Simulation summary

Si vacancy near the interface between SiO2 and relaxed Si0.5Ge0.5(001), 8.9 Å into the Si0.5Ge0.5 from interface 2, at a site bonded to 2 Ge + 2 Si; HSE06 hybrid DFT (remark: one site in one model; not converged with the cell's size; this method missed its lab check; includes rebonding); vertical level above valence band of Si0.5Ge0.5 (charge -1 to -2): 0.74 eV; relaxation energy after the vertical transition (charge -1 to -2): 0.23 eV; vertical level above valence band of Si0.5Ge0.5 (charge -2 to -1): 0.30 eV; relaxation energy after the vertical transition (charge -2 to -1): 0.21 eV; mass-weighted displacement ΔQ between the charge states (-1/-2): 10.5 amu^½ Å